## Si(100)-(2×1) surface with every surface dimer terminated by one H per atom, etch step (*Si)SiH3 + *Si-H → *Si-*Si + SiH4(g), where the two that stay were already bonded before the step (SiH4 leaving, with a neighbour's H; once the site has reacted with 2 H2), surface area of 1.18 nm² per cell
transition-state theory on rev-vdW-DF2//r2SCAN+rVV10 results
remark: r2SCAN+rVV10 missed its lab check on barriers; a lower path may exist
log10(k [s⁻¹]) of the activated step at 25 °C: -18.1
log10(k [s⁻¹]) of the activated step at 250 °C: -4.6
log10(k [s⁻¹]) of the activated step at 600 °C: 2.7

## amorphous SiO₂ surface with 1.4 free OH/nm², etch step (*O)3Si(OH) + HF(g) + HF(g) → (*O)2SiF(OH) + *OH + HF(g) (HF breaking the Si-O back bond, with a second HF as the proton's relay), at the silicon atom originally bound to oxygen at 1.62, 1.64, 1.64 and 1.66 Å, with the 1.66 Å bond being cleaved, 1.45 nm² slab model
transition-state theory on RPBE//r2SCAN+rVV10 results
remark: r2SCAN+rVV10 missed its lab check on barriers; a higher saddle may lie on the way; one patch of a glass that a learned potential made; one site of one small amorphous model; other bonds change too; the surface is metastable, as it has a lower form
log base 10 of the per-second reaction rate constant of the adsorbed species at 25 °C: -9.7
log base 10 of the per-second reaction rate constant of the adsorbed species at 250 °C: -0.6
log base 10 of the per-second reaction rate constant of the adsorbed species at 600 °C: 4.2

## otherwise Cl-terminated Si(001)-(2×1) with rebonded SB steps, reaction H* + H* → H2(g) (recombinative desorption) at two neighbouring rebonded atoms at a step's foot (Ge-H and Ge-H), A = 4.73 nm² per surface cell
transition-state theory on RPBE//r2SCAN+rVV10 results
remark: r2SCAN+rVV10 missed its lab check on barriers; a state with two lone dangling bonds may have a lower, spin-polarized form
common logarithm of the reaction rate constant over the barrier (s⁻¹) at T = 400 °C: 4.2
common logarithm of the reaction rate constant over the barrier (s⁻¹) at T = 600 °C: 6.5
common logarithm of the reaction rate constant over the barrier (s⁻¹) at T = 800 °C: 8.0
common logarithm of the reaction rate constant over the barrier (s⁻¹) at T = 1000 °C: 9.0